crystal; symmetry; system; theory; remark; heat of formation [eV/atom]
ordered In2SSe0.5Te1.5; No. 44; -; hybrid DFT (HSE06); doubtful: it includes the strain energy of another functional's geometry; -0.2
InCu2Hf; No. 225; -; PET-OMAD-S (machine-learned potential); -; -0.2
ordered GaSe0.75S0.25; No. 8; -; rev-vdW-DF2; -; -0.6
Bi2AuF12; No. 2; 2D sheet, 1 monolayer; PET-MAD-S 1.6 (machine-learned potential); doubtful: it includes the strain energy of another functional's geometry; -1.7
Pb2Hg2SeS3; P3m1; -; PET-MAD-S 1.6 (machine-learned potential); -; -0.4
Nb3As2P; Imm2; -; DFT (PBEsol); -; -0.9
Y4SiPTe2; No. 10; -; revTPSS; doubtful: it includes the strain energy of another functional's geometry; -1.5
TaWGe2Si2; P4/mmm; -; DFT (r2SCAN); -; -0.2
ordered Sc2Ga0.5Al0.5N; No. 187; -; r²SCAN+SOC; doubtful: it includes the strain energy of another functional's geometry; -1.3
FrLuS2; P63/mmc; -; DFT (PBEsol); -; -1.8
In4Sc3YN8; No. 160; -; rev-vdW-DF2; doubtful: it includes the strain energy of another functional's geometry; -0.9
InAl2Sb3; No. 36; -; PET-OMAD-S+D3(BJ) (machine-learned potential); -; 0.0